[r²SCAN+D4] orthorhombic mercuric oxide: volumetric mass density = 10.99 g/cc, energy relative to the most stable decomposition products = -409 meV per atom [expt.: density = 11.21 g/cm³ (montroydite, 298 K, X-ray density)]
[r²SCAN+rVV10] MoNS (R-3m): volumetric mass density = 5.76 g/cc, energy relative to the most stable decomposition products = 90 meV per atom, cohesive energy = 5.28 eV atom⁻¹
[r²SCAN+rVV10] orthorhombic K2 Na1 S2 Se2 Ta1 (Fmm2): volumetric mass density = 3.78 g/cc, cohesive energy = 4.19 eV atom⁻¹
[r²SCAN+rVV10] In5GaO8 (F-43m): volumetric mass density = 6.81 g/cc, energy relative to the most stable decomposition products = 175 meV per atom, cohesive energy = 4.48 eV atom⁻¹, DOS at EF = 0.18 per eV per atom
[r²SCAN] Li2SnSe2Cl2 (R-3m): volumetric mass density = 3.54 g/cc, cohesive energy = 3.34 eV atom⁻¹
[r²SCAN] Cu3Ag3Sn4Si6P12 (R3m): volumetric mass density = 4.75 g/cc, energy relative to the most stable decomposition products = 47 meV per atom, cohesive energy = 3.79 eV atom⁻¹
[r²SCAN] trigonal N1 Tb2 Y1 (P-3m1): volumetric mass density = 7.23 g/cc, energy relative to the most stable decomposition products = 99 meV per atom, DOS at EF = 0.77 per eV per atom
[r²SCAN+rVV10] orthorhombic H3 Rh1 (Immm): volumetric mass density = 6.61 g/cc, cohesive energy = 3.20 eV atom⁻¹, DOS at EF = 0.166 per eV per atom